DFT results

Task: estimate the r2SCAN+rVV10 result for the reaction MoCl5 → MoCl4* + Cl* at a full inhibitor layer of methanesulfonic acid (bound by MeSO3H → CH3SO3* + ½ H2; 5.9 per nm²), less one molecule per cell, on bare Mo(110) (1.54 nm² cell) (remark: an unconfirmed saddle; the reference layer relaxed to a lower form).
Answer: Bader charge of the reacting Cl atom at the transition state -0.58 e

Q: What does r2SCAN on r2SCAN+rVV10 geometries give for reacted hexafluoroacetylacetone (enol) (turned into C6H5F6O2 (with CH3 from the slab, on Si)) on (101)-oriented α-cristobalite SiO2 with surface concentrations of 2.4 × 10¹⁴ OSi(CH3)3/cm² and 2.4 × 10¹⁴ OH/cm² (coverage 0.61 per nm²) (remark: one of several forms of this termination; other products may be lower)?
A: The shift of the vacuum level by the adsorbate (relative to the adsorbate-free surface) is 0.73 eV.

Q: What does r2SCAN give for an O atom (bonded to 3 In and 1 Zn; 2.86 Å from the defect) at interstitial H (charge -1; as a hydroxyl; nearest metals In at 2.6 Å, In at 2.7 Å, In at 2.8 Å, In at 2.9 Å and In at 2.9 Å) in amorphous In-Zn-O with In:Zn = 5:1 (remark: such values missed their lab check; a learned potential made the glass; it may ionize in a larger cell; metals trap two of the electrons, and in HSE06 such forms are almost never as stable as charge +1; includes a lasting rearrangement of the glass)?
A: The quadrupole coupling C_Q of ¹⁷O is 2.63 MHz and the field-gradient asymmetry η is 0.26.

Q: What does RPBE//rev-vdW-DF2 give for the reaction Ru(OH)* + H* → Ru* + H2O* on Al-terminated RuAl(100) (remark: a lower path, on which other bonds change too, may exist)?
A: The activation barrier from the separately adsorbed reactants is 1.43 eV.

Q: What does rev-vdW-DF2 give for CH3CH(CH3)NC* + O* → CH3CH(CH2)NC* + OH* on Ni(111) (remark: not checked against measurements)?
A: The reaction energy (each species adsorbed separately) is 0.60 eV.

Q: What does PBEsol on r2SCAN geometries give for slip by 1/2[1-10] on (110) in titanium(III) nitride (Fm-3m) (under 3% compressive strain along the plane's normal, counting the work against that constant stress) (remark: not checked against measurements)?
A: The unstable stacking fault energy (relaxed only along the normal) is 2253 mJ/m².

Task: estimate the r2SCAN-D4//ωB97X-D3(BJ) result for the gas-phase dissociative electron attachment e⁻ + HfCpF → HfCp⁻ + F (remark: not checked against measurements).
Answer: thermochemical threshold energy at 0 K 6.49 eV

Q: What does r2SCAN + a Boltzmann size-effect model give for LiRhAl2 (Fm-3m) (averaged over orientations, single crystal with fully diffuse surfaces) (remark: not checked against measurements; its bulk resistivity comes from a calculation that missed its lab check)?
A: The thin-film resistivity at 295 K (5 nm thick) is 16.5 μΩ cm, the thin-film resistivity at 295 K (10 nm thick) is 12.6 μΩ cm, the thin-film resistivity at 295 K (20 nm thick) is 10.5 μΩ cm and the thin-film resistivity at 295 K (50 nm thick) is 9.29 μΩ cm.